At the WC level, a N_{O} center (site 4 of 4) in MgTa2O6 (magnesium tantalate) (Pmn2_1, No. 31) (substitution level 1/24) (remark: doubtful: it includes the strain energy of another functional's geometry) shows a substitution energy E_sub of 4.92 eV.

According to PW91, a (100)-oriented surface of TaTi2LaO8 (I-4m2, No. 119) (3.5 Å thick) (remark: doubtful: it includes the strain energy of another functional's geometry) has a surface energy σ of 0.57 J m⁻².

According to HSE03, a neutral Va_{O} center (site 4 of 8) in ordered Hf0.25Ti0.75O2 (Cm, No. 8) (supercell size: 36 atoms) has a computed widest gap in the density of states around EF of 2.954 eV and a computed HOMO-LUMO gap of 0.519 eV.

At the GGA-PBEsol level, a (010)-oriented surface of Pd3Ir (P2_1/m, No. 11) (5.8 Å thick) shows a surface energy σ of 2.28 J m⁻².

According to PBE+D3(BJ), ordered Sb2Se1.5Te1.5 (Pm, No. 6) has a V/N of 28.9 Å³/atom.

According to r²SCAN, Rb4F2BrCl (P4/m, No. 83) has a V/N of 28.8 Å³/atom.

According to GGA-PBEsol, a Ga_{Hg} center in ordered Hg0.5Zn0.5S (P3m1, No. 156) (dopant: Ga, 25%) has a computed widest gap in the density of states around EF of 0.541 eV and a computed HOMO-LUMO gap of 0.000 eV.

According to GGA-PBE, a (001) slab of MnSr2O4 (~12 Å thick) (remark: not the ground state) has a net magnetization of 0.43 μB per atom.

At the GGA-PBEsol level, a (10-10)-oriented surface of ordered Si0.5Ge0.5 (P6_3mc, No. 186) (H-passivated thin film, t = 6.8 Å) shows a surface energy γ relative to the bulk crystal and gas-phase H2 of 0.238 J m⁻².

At the GGA-PBE level, Hf4CN (Cmmm, No. 65) shows a minimum optical phonon frequency ω_min at the Γ point (imaginary modes negative) of 44.94 cm-1.

At the WC level, a (100)-oriented surface of Ta2Zr (I4/mmm, No. 139) (6.7 Å thick) shows a N(E) within ~0.2 eV of EF of 1.447 states/eV per atom.

According to PBEsol+D3, a neutral Va_{Bi} center (site 2 of 2) in kochkarite (Bi4PbTe7) (supercell size: 36 atoms) (remark: doubtful: the moment doesn't fit the electron count, so bands are partly filled on this k-mesh) has a net spin magnetization integrated over the cell of 1.221 μ_B and a largest atomic spin magnetic moment of 0.080 μ_B.

According to GGA-PBEsol, a (110)-oriented surface of zinc-blende gallium arsenide (F-43m, No. 216) (12.1 Å thick) has a surface energy σ of 0.69 J m⁻². In the lab, the (110) surface of GaAs (F-43m) shows a surface energy of 0.73 J/m² (single crystal, (110) face, indentation bend fracture).

According to GGA-PBEsol, an Ag_{Au} center in AuSrSi3 (I4mm, No. 107) (substitution level 1/5) has a substitution energy E_sub of 0.90 eV.

At the GGA-PBEsol level, C substituting for N in rock-salt ZrN (Fm-3m) (1 in 16) shows an a-axis length of 4.552 angstrom, an average nearest-neighbor distance at the 6-coordinate dopant site of 2.266 angstrom and a relative change in volume per atom of 0.515 %.

At the DFT-LDA level, a neutral Va_{B} center in AlRe2B2 (Cmmm, No. 65) (supercell size: 25 atoms) shows a N(E) within ~0.4 eV of EF of 0.298 states/eV per atom.